Simulation summary

At the ωB97M-V//ωB97X-D3(BJ) level, electron-impact cracking of SiI₂ gas to SiI⁺ + I + 2e⁻ (remark: not checked against measurements) shows a thermochemical threshold energy at 0 K of 9.90 eV.

At the r²SCAN ΔSCF on r²SCAN+rVV10 geometries level, a surface O atom (bonded to H and In, and to Al of the adsorbate; donating an H bond to O; 2.0 Å below the adsorbate-free surface's top heavy atom) beside the adsorbed product of the step O-H* + O-AlMe2* → (O)2AlMe* + CH4 (earlier: AlMe3 monomer binds at O-H and loses Me as CH4) on a-InGaZnO₄ with OH coverage of 6.9 nm⁻² (adsorbate coverage of 0.86 per nm²) (remark: its lab check passed, but had no case like this; one small patch, and a learned potential made the glass; the surface is metastable, as it has a lower form; the product may have lower forms) shows a core-level O 1s binding energy (from the vacuum level of the adsorbate-free surface, calibrated to one measured line) of 536.19 eV, a core-level O 1s binding-energy shift (relative to the substrate's own line) of 1.64 eV, an initial-state part of the O 1s shift (relative to the substrate's own line) of 0.56 eV and a final-state (screening) part of the O 1s shift (relative to the substrate's own line) of 1.08 eV.

According to r²SCAN, an O vacancy (charge +1; the missing O was bonded to 4 In; nearest metals In at 1.8 Å, In at 2.1 Å, In at 2.2 Å, In at 2.6 Å and In at 3.6 Å) in amorphous In-Ga-Zn oxide (In:Ga:Zn = 4:1:1) (remark: not checked against measurements; a learned potential made the glass; this form is never the stable one in HSE06) has a standard deviation of the whole ESR pattern from In, Ga and H hyperfine splittings of 206.9 mT, a standard deviation of the whole ESR pattern from In, Ga and H hyperfine splittings (without the nucleus that adds most) of 70.5 mT and a participation ratio of the spin (as a share of a cell of about 170 atoms) of 0.069.

According to optB88-vdW//rev-vdW-DF2, SiHF adsorption on Si-terminated MnP-type RhSi(011), axes ordered b < a < c (remark: the same calculation in rev-vdW-DF2 missed its lab check) has a formation energy (against HF(g), SiH4(g) and H2(g)) of -2.19 eV.